DFT results

* SnPdS (Pca2_1, #29), neutral tin self-interstitial, 24-site supercell, all Δμ = 0 relative to the elemental phases: r2SCAN ΔE_f 4.27 eV